DFT-r2SCAN run on PbCaS2 (#166) finished: me* = 0.30 m₀
DFT-PBEsol run on Sr2AuP (R-3m) finished: me* = 0.21 m₀
rSCAN run on AuAlS2 (#122) finished: me* = 0.20 m₀
DFT-PBEsol run on Al2B3N4P (#44) finished: me* = 0.51 m₀
DFT-PBEsol run on Ag2BiGaS4 (I-4) (remark: doubtful) finished: me* = 0.51 m₀
AM05 run on SnSi4O9 (#5) (remark: doubtful) finished: me* = 1.57 m₀
HSE06+D3(BJ) run on Ca2CdI5Br (#8) (remark: doubtful) finished: me* = 0.57 m₀
DFT-r2SCAN run on KRbMgZn2Se4 (#8) finished: me* = 0.23 m₀